First-principles data

Y2Zn2Tl (space group P4/mbm)
functional: HSEsol
cell volume per atom: 22.4 Å^3/atom

pyrite-type PbO2
functional: revM06
calculated direct gap Eg,dir: 1.798 eV

Ti5Nb4Al (space group P4/mmm)
functional: PBEsol+DMFT
calculated energy band gap: 0.00 eV

CaCd2SSe2 (space group Imm2)
functional: HISS+SOC
calculated energy band gap: 2.53 eV

ZrRuSi (space group Pnma), +2.4% uniaxial strain along [001]
functional: HSE06
calculated energy band gap: 0.00 eV
measured: unstrained ZrRuSi (Fe2P type, P-62m): band gap = 0 eV (a metal, no gap)

NbVPt2 (space group P4/mmm)
functional: PET-OMat-S (machine-learned potential)
remark: without LO-TO splitting
maximum zone-center phonon frequency (no LO-TO splitting): 281 cm⁻¹

CsRbNiCl5 (space group Imm2)
functional: PBEsol
total magnetic moment per atom: 0.12 μB/atom

C6H8N8O8 (space group C2/m)
functional: GLLB-SC
calculated energy band gap: 1.77 eV

LaFI2 (space group R3m)
functional: vdW-DF-cx
remark: doubtful
average electron effective mass: 2.23 m_0

C10H8 (space group P21/c)
functional: TASK
remark: doubtful
harmonic mean of the directional hole effective masses: 3.742 m_0

Ta2MnIn (space group P4/mmm)
functional: r2SCAN
cell volume per atom: 17.0 Å^3/atom

Ba2Co3P3 (space group Immm), on the lattice of Ba2Pd3P3
functional: r2SCAN
total magnetic moment per atom: 0.51 μB/atom

Al4NP2Sb (space group Amm2)
functional: PET-OMat-S (machine-learned potential)
cell volume per atom: 19.6 Å^3/atom

Cr7Pt (space group I4/mmm)
functional: SOGGA11
remark: doubtful: it includes the strain energy of another functional's geometry
enthalpy of formation: 0.04 eV atom⁻¹

Ag3AlGa2S6 (space group P31c)
functional: HSE06
optical transition energy (median): 6.310 eV
energy relative to the P31m ordering with 67% unlike pairs: -0.076 meV atom⁻¹

AsNi2GaO6 (space group R3)
functional: MACE-MPA-0 (machine-learned potential)
single-crystal elastic constant C44: 67.13 GPa
VRH Poisson's ratio: 0.323
longitudinal wave velocity of the polycrystalline aggregate: 7.146 km/s
polycrystalline shear wave velocity: 3.654 km/s
Debye temperature from elastic constants: 566.6 K